Computed values

otherwise H-covered Si(110), band of the Si-N stretch of NH2 bonded to Si (mixed with the motion of the slab's own bonds; one mode per cell) at the reacting site after the step NH3(g) → NH2* + H* (at two bonded surface atoms (bare Si and bare Si)), 1.3 nm² cell by rev-vdW-DF2 (remark: the product may have lower forms) → ω_harm 796 cm⁻¹
monoclinic HfO2, Zr_Hf-N_i associate, charge +2, C1 symmetry, local vibrational mode: the 2nd highest of 2, an asymmetric O-N-O stretch by HSE06 at r²SCAN's lattice (remark: its lab check passed, but had no case like this) → harmonic vibrational wavenumber 1031 cm⁻¹
bixbyite In2O3 in Ia-3, C on O's site, charge +2, C1 symmetry, local vibrational mode: the 2nd highest of 3, mainly a stretch of O-C by HSE06 at r²SCAN's lattice (remark: its lab check passed, but had no case like this) → harmonic vibrational wavenumber 1330 cm⁻¹
uncovered (0001) face of ruthenium, loss peak (mostly the C-H stretch of CH3 bonded to N; the 2nd highest in wavenumber of 3 such) in the infrared difference spectrum (after less before, reacting groups only, field normal to the surface, 20 cm-1 line width) of the step NMe2* + H* → HNMe2 (earlier: HNMe2 dissociates at a bond to H), cell area 1.0 nm² by r²SCAN+rVV10 (remark: such values missed their lab check in r2SCAN+rVV10; the product may have lower forms) → ω_harm 2804 cm⁻¹
gaseous SiF(SH)⁻, doublet, anion of: fluoro(sulfanyl)silicon by ωB97X-D3(BJ) → vibrational wavenumber in the harmonic approximation (mode 1 out of 6, lowest first) 159 cm⁻¹, vibrational wavenumber in the harmonic approximation (mode 2 out of 6, lowest first) 229 cm⁻¹, vibrational wavenumber in the harmonic approximation (mode 3 out of 6, lowest first) 382 cm⁻¹, vibrational wavenumber in the harmonic approximation (mode 4 out of 6, lowest first) 603 cm⁻¹, vibrational wavenumber in the harmonic approximation (mode 5 out of 6, lowest first) 681 cm⁻¹, vibrational wavenumber in the harmonic approximation (mode 6 out of 6, lowest first) 2688 cm⁻¹
gaseous PO2⁻, singlet, anion of: phosphorus dioxide by ωB97X-D3(BJ) → vibrational wavenumber in the harmonic approximation (mode 1 out of 3, lowest first) 470 cm⁻¹, vibrational wavenumber in the harmonic approximation (mode 2 out of 3, lowest first) 1103 cm⁻¹, vibrational wavenumber in the harmonic approximation (mode 3 out of 3, lowest first) 1252 cm⁻¹
hydroxylated wurtzite ZnO(10-10) slab bearing 3.0 terminal OH groups, 3.0 bridging OH groups and 3.0 H2O molecules per square nanometer, band of the antisymmetric O-H stretch of hydrogen-bonded OH2 bonded to Zn (4 modes per cell), cell area 1.3 nm² by GGA-PBEsol (remark: such values missed their lab check in r2SCAN+rVV10) → intensity-weighted mean harmonic frequency 2649 cm⁻¹
β-Si3N4(0001) with NH2 and NH coverages of 6.0 and 6.0 nm⁻², band of the antisymmetric Si-N stretch of NH bonded to two Si (one mode per cell) at the reacting site after the step N-H* + SiMe2(NMe2)2 → N-SiMe2(NMe2)* + HNMe2, cell area 1.5 nm² by rev-vdW-DF2 (remark: such values missed their lab check in r2SCAN+rVV10; the product may have lower forms) → ω_harm 954 cm⁻¹
bare α-quartz SiO2(0001), closed by siloxane bridges, band of the Hf-O stretch of O bonded to Hf and Si (mixed with the Si-O stretch of O bonded to Hf and Si; one mode per cell) at the reacting site after the step Hf(NEtMe)4 → Hf(NEtMe)3* + NEtMe*, cell area 1.4 nm² by r²SCAN+rVV10 (remark: such values missed their lab check in r2SCAN+rVV10; the product may have lower forms) → ω_harm 924 cm⁻¹, harmonic wavenumber ν̃ of the deuterated analogue (D instead of H) 925 cm⁻¹
AlN(10-10) slab with a single H adsorbed on every top-layer N and a single OH on every top-layer Al, band of the bend of NH bonded to three Al (10 modes per cell), cell area 0.9 nm² by r²SCAN+rVV10 → intensity-weighted mean harmonic frequency 939 cm⁻¹, harmonic wavenumber ν̃ of the deuterated analogue (D instead of H) 716 cm⁻¹
2H-WS2 in P63/mmc, vacancy of S next to interstitial H, 2H polytype, at the measured lattice, charge +1, C3v symmetry, local vibrational mode: the 2nd highest of 2, 2-fold degenerate by r²SCAN → harmonic vibrational wavenumber 828 cm⁻¹, harmonic vibrational wavenumber (fewer displacements, as in the comparison of functionals) 834 cm⁻¹, harmonic wavenumber with deuterium substituted for the hydrogen atom of the defect 587 cm⁻¹
Ge, Si_Ge defect, at the measured lattice, charge 0, Td symmetry, local vibrational mode: the only one, 3-fold degenerate by HSE → harmonic vibrational frequency (64-site supercell, single k-point) 394 cm⁻¹
clean Si0.5Ge0.5(001)-2×1, band of the antisymmetric deformation of GeH3 bonded to Si (2 modes per cell) at the reacting site after the step GeH4(g) → GeH3* + H* (at the two atoms of one dimer (bare Si and bare Si)), cell area 2.5 nm² by rev-vdW-DF2 (remark: the product may have lower forms) → intensity-weighted mean harmonic frequency 845 cm⁻¹
Ga1 P1, P_i defect, charge +1, Cs symmetry, local vibrational mode: the 2nd highest of 6 found about its light atoms, mainly a stretch of Ga-P by r²SCAN (remark: further local modes may be missing) → harmonic vibrational wavenumber 463 cm⁻¹, harmonic vibrational frequency (64-site supercell, single k-point) 462 cm⁻¹
gaseous C2HF⁻, doublet, anion of: fluoroacetylene by ωB97X-D3(BJ) (remark: the ion is at best metastable) → vibrational wavenumber in the harmonic approximation (mode 1 out of 6, lowest first) 484 cm⁻¹, vibrational wavenumber in the harmonic approximation (mode 2 out of 6, lowest first) 643 cm⁻¹, vibrational wavenumber in the harmonic approximation (mode 3 out of 6, lowest first) 727 cm⁻¹, vibrational wavenumber in the harmonic approximation (mode 4 out of 6, lowest first) 914 cm⁻¹, vibrational wavenumber in the harmonic approximation (mode 5 out of 6, lowest first) 1634 cm⁻¹, vibrational wavenumber in the harmonic approximation (mode 6 out of 6, lowest first) 3159 cm⁻¹
hydroxylated α-Al2O3(0001) surface with 15.3 bridging OH groups per nm², band of the wag of SiH2 bonded to Cl and O (mixed with the scissor of SiH2 bonded to Cl and O; bend of OH bonded to two Al; one mode per cell) at the reacting site after the step O-H* + SiH2Cl2 → O-SiH2Cl* + HCl, cell area 1.4 nm² by rev-vdW-DF2 (remark: such values missed their lab check in r2SCAN+rVV10; the product may have lower forms) → ω_harm 886 cm⁻¹
4H-SiC in P63mc, B on Si's site next to interstitial H, 4H polytype, charge 0, C3v symmetry, local vibrational mode: the highest of 3, mainly a stretch of C-H by r²SCAN → harmonic vibrational wavenumber 3065 cm⁻¹, harmonic vibrational frequency (96-site supercell, single k-point) 3070 cm⁻¹, harmonic wavenumber with deuterium substituted for the hydrogen atom of the defect 2235 cm⁻¹, wavenumber ν̃ in the harmonic approximation (C-13 rather than C-12 at a site 1.09 Å away from the defect's H) 3058 cm⁻¹
hydroxylated β-Ga2O3(010) (5.8 terminal OH/nm², 5.8 bridging OH/nm²), band of the bend of OH bonded to two Ga (the highest in wavenumber of 6 such; 2 modes per cell), cell area 1.4 nm² by rev-vdW-DF2 (remark: such values missed their lab check in r2SCAN+rVV10) → intensity-weighted mean harmonic frequency 1237 cm⁻¹
wurtzite GaN in P63mc, Fe on Ga's site next to P on N's site, charge +1, C3v symmetry, local vibrational mode: the 2nd highest of 2, 2-fold degenerate, in a phonon gap by RPBE at r²SCAN's lattice (remark: its lab check passed, but had no case like this) → harmonic vibrational wavenumber 410 cm⁻¹
h-BN in P63/mmc, vacancy of B next to interstitial H, at the measured lattice, charge -2, C1 symmetry, local vibrational mode: the only one, mainly a stretch of N-H by GGA-PBEsol (remark: the structure may be metastable in r2SCAN; rough, as the stretch pulls hard on its neighbours) → harmonic vibrational wavenumber 2382 cm⁻¹